DFT results

crystal; symmetry; case; functional; remark; result
non-crystalline InGaZnO₄ carrying 6.9 OH per nm² of surface; -; "surface Zn atom (bonded to 4 O, and to O of the adsorbate; 2.4 Å below the adsorbate-free surface's top heavy atom) beside the adsorbed product of the step O-AlCl2* + H2O → O-AlCl(OH)* + HCl (earlier: AlCl3 monomer binds at O-H and loses Cl as HCl), 0.86 nm⁻² coverage"; r2SCAN on r2SCAN+rVV10 geometries; "one small patch, and a learned potential made the glass; the surface is metastable, as it has a lower form; the product may have lower forms"; "Q_Bader of Zn (ground state) 1.35 e; final-state Bader charge of Zn, including the core-hole charge 1.96 e"
reaction HfF₃(NH₂)(g) + e⁻ → HfF₃⁺(g) + NH₂(g) + 2e⁻; -; -; CCSD(T)//ωB97X-D3(BJ); not checked against measurements; thermodynamic threshold (T = 0 K) 12.65 eV
single Ru adatom on 1 ML pseudomorphic Mo/W(110); -; -; transition-state theory on r2SCAN+rVV10; "not checked against measurements; the added element's arrangement is assumed"; "site-to-site jump frequency per path along the easiest direction at 25 °C 0.58 s⁻¹; site-to-site jump frequency per path along the easiest direction at 100 °C 190 s⁻¹; site-to-site jump frequency per path along the easiest direction at 250 °C 140000 s⁻¹; site-to-site jump frequency per path along the easiest direction at 400 °C 5.4e+06 s⁻¹"
palladium monosilicide; No. 62; Pd-rich by 0.2 at.%; r2SCAN + transition-state theory with r2SCAN vibrations; "this method missed its lab check on diffusion in compounds; a lower path may exist"; "diffusion activation energy Q of Si along [100] for net transport, not tracer diffusion, at 300 °C 1.09 eV; log10 of the mass-transport (non-tracer) diffusion coefficient of Si along the a axis in cm²/s at 100 °C -18.3; log10 of the mass-transport (non-tracer) diffusion coefficient of Si along the a axis in cm²/s at 300 °C -13.1; log10 of the mass-transport (non-tracer) diffusion coefficient of Si along the a axis in cm²/s at 400 °C -11.7; Arrhenius prefactor of the a-axis net-transport (non-tracer) diffusivity of Si 0.0003 cm²/s; activation volume ΔV* of the net-transport diffusion coefficient of Si along a (not the tracer coefficient) 0.37 atomic volumes"
Ru(0001), with a quarter layer of O in hcp hollows (2×2); -; "N atom (in NH2; bonded to 2 H, and to 2 Ru of the surface) of the adsorbed product of the step NH3 → NH2* + H* (NH3 dissociates at a bond to H), coverage 0.99 per nm²"; r2SCAN ΔSCF on r2SCAN+rVV10 geometries; the product may have lower forms; N 1s core-level binding energy (CLBE, Fermi-level reference, aligned to one measured peak) 397.93 eV
α-quartz SiO2; P3221; C on O's site next to Mg on Si's site, charge 0, C1 symmetry, local vibrational mode: the only one, mainly a stretch of O-C; r2SCAN; "its lab check passed, but had no case like this; the ground state's spin is unsure; may lie within the host's longitudinal optical band"; "harmonic isotopic shift Δν relative to ¹²C on ¹³C labeling of the defect's C atom -28.4 cm^-1; ¹⁶O → ¹⁸O isotope shift of the harmonic frequency for an O atom 1.37 Å from the defect C atom -21.8 cm^-1"
F₂ adsorbed on H-terminated Ge(100)-(2×1) with one H per dimer atom; -; coverage 0.78 per nm², reacted: split into HF (with H from the surface, unbound) and F (on Ge), 1 F-F bond opened; r2SCAN+rVV10; -; "net Bader charge of the original adsorbate species -1.53 e; adsorption-induced change in vacuum level, ΔE_vac 0.27 eV"
Ta(CH₃OH)(CH₃O)(NH)* dissociation into Ta(CH₃O)(NH)* + CH₃OH* on the nitrogen-terminated (101̄1) surface of ε-TaN; -; -; optB88-vdW//rev-vdW-DF2; this method puts whole depositions too far uphill; reaction energy relative to isolated adsorbed species, without coadsorbate interactions -0.35 eV
gas-phase ion-pair formation e⁻ + SiH3(CH2Ph) → SiH3⁻ + CH2Ph⁺ + e⁻; -; -; CCSD(T)//ωB97X-D3(BJ); not checked against measurements; thermodynamic threshold (T = 0 K) 9.05 eV
Al(C₂H₅)I on the Al-terminated (110) surface of Al₃Ta; -; -; rev-vdW-DF2; -; d(Al–I) in the adsorbate 2.77 Å
one indium atom on an unsupported, defect-free monolayer of 1T-HfSe₂; -; adsorbed state, relaxed; r2SCAN+rVV10; the spin state depends on the k-mesh; "Hirshfeld spin population of In, N↑ − N↓ 0.00 μB; N↑ − N↓ 1 μB"
otherwise H-covered Si(001)-2×1 with rebonded SB steps; -; reaction SiH3Cl(g) → SiH2Cl* + H* (dissociative adsorption) at two neighbouring rebonded atoms at a step's foot (bare Si and bare Si), 4.73 nm² cell; r2SCAN+rVV10; -; "ZPE(TS) − ZPE(adsorbed state) -0.03 eV; zero-point energy correction to the transition-state energy relative to the separated reactants -0.02 eV; zero-point correction to E_ads before reaction 0.01 eV; ΔE_ZPE of the product state, referenced to the separated reactants 0.04 eV"
non-crystalline HfO₂ with 6.7 surface OH groups per square nanometer; -; full inhibitor layer of trimethoxy(phenyl)silane (bound by SiPh(OMe)3 + H* → SiC8H11O2* + CH4O), 1.19 nm² surface unit cell, packing density 2.5 molecules/nm²; r2SCAN+rVV10; "one patch of a glass that a learned potential made; sensitive to the site"; "mean interatomic distance of the Si-O bonds to the surface 1.60 Å; mean interatomic distance of the O-Hf bonds to the surface 2.44 Å; mean Q_Bader of a molecule's largest adsorbed fragment 0.82 e; Δμ per cell vs. the uninhibited surface (positive for positive end outward) 0.41 e Å"
loss of one F atom from adsorbed Mo(PF)F to the Mo(110) surface, leaving Mo(PF)* and F*; -; -; optB88-vdW//rev-vdW-DF2; the same calculation in rev-vdW-DF2 missed its lab check; energy barrier for the surface reaction from the adsorbed initial state 0.59 eV
Mn(MeCp)(CO)3 adsorbed on hydroxylated α-Al2O3(0001), with 15.3 bridging OH per nm²; -; molecularly adsorbed at 0.73 per nm²; ωB97M-V//r2SCAN+rVV10; not checked against measurements; adsorption energy (negative if bound) -0.83 eV
interstitial H in amorphous In-Ga-Zn-O with an In:Ga:Zn atomic ratio of 1:2:1; -; mean over O[2In+2Zn] environments; r2SCAN; "a learned potential made the glass; not checked against measurements"; site energy relative to the O-site mean in charge state +1 0.05 eV
the aqueous cleavage of the Si-Si bond of SiH3-SiH3 (a cluster model of silicon) by HF2⁻ with NH4⁺; -; 3 further explicit waters, etchant at 1 mol/L, its parts already together, an alternative to the lowest path found, direct path with no adduct; r2SCAN-D4/SMD//B3LYP-D4; this method missed its lab check; ΔG‡ at 25 °C (maximum rise in G from the reactants or any prior minimum) 105.7 kJ mol⁻¹
aqueous [Ni(C3H4N2)2(H2O)4]²⁺; -; "octahedral, triplet, ligand bound by 2 ring N, protonated at ring N ×2; ligand, in any protonation state: pyrazole"; ωB97M-V/SMD//B3LYP-D4 with no outer waters; -; "net atomic charge of nickel from intrinsic atomic orbitals 1.37 e; mean intrinsic atomic orbital charge per pyrazole ligand 0.13 e; average net charge per water ligand from IAO population analysis 0.09 e; charge of the most positive hydrogen atom in the intrinsic atomic orbital basis 0.435 e; atomic spin population of nickel 1.76"
protonolysis reaction TaF₅(g) + N₂H₄(g) → Ta(NH₂NH)F₄(g) + HF(g); -; -; ωB97X-D3(BJ); -; "entropy of reaction at 298 K and 1 bar -25.7 J/(mol K); ΣZPE(products) − ΣZPE(reactants) -5.7 kJ mol⁻¹"
glassy In₂O₃; -; O atom (neighbours In at 2.07 Å (which has 5 O), In at 2.08 Å (6 O), In at 2.09 Å (5 O)), defect-free quenched configuration #2, spectral broadening 1 eV, measured ZnO peak used as the energy calibration standard; r2SCAN with a full core hole; "not checked against measurements; a learned potential made the glass"; "peak absorption cross section at the oxygen K edge (1st peak out of 2) 0.96 Mb; O K-edge XAS peak cross-section (peak 2 of 2) 0.86 Mb"
B3 aluminum arsenide; -; N in an interstitial position, at the global minimum of its migration energy profile; HSE06; not checked against measurements; "relaxation volume ΔV_rel of the -1 charge state, Fermi energy at the valence band edge 9.2 Å^3; relaxation volume (charge state -1, electron reservoir at the CBM) 12.5 Å^3"
Ag_Si in TiSi₂(111) (C54 phase, Si termination, depth 4.4 Å); -; axes chosen so that a < b < c; BEEF-vdW on rescaled rev-vdW-DF2 geometries; "the same calculation in rev-vdW-DF2 missed its lab check on pure metals; the clean surface is partly reconstructed"; substitutional formation energy E_form (Ag supplied by solid silver, Si removed to solid silicon) 2.16 eV
loss of one O atom from adsorbed CH₃C(CH₃)NC(CH₃)(O)O to the Cu(111) surface, leaving CH₃C(CH₃)NC(CH₃)O* and O*; -; -; harmonic transition-state theory on r2SCAN+rVV10//rev-vdW-DF2; the same calculation in rev-vdW-DF2 missed its lab check on barriers; "log10 k_f(200 °C) in s⁻¹ 9.7; log10 k_f(300 °C) in s⁻¹ 10.3; log10 k_f(400 °C) in s⁻¹ 10.7; log10 k_b (s⁻¹ per site, unit coverages) at 300 °C 9.1"
polar orthorhombic ZrO₂ (space group Pca2_1) with 6.25% of the cations replaced by Y and 6.25% by Ta; -; cell relaxed to zero stress, single Zr₂₈Y₂Ta₂O₆₄ SQS, all units switched together through Pbcm, oxygen penetrating the cation planes; r2SCAN+rVV10; -; "saddle-point volume per cation site 33.20 Å^3; calculated band gap E_g (at the transition state) 4.20 eV"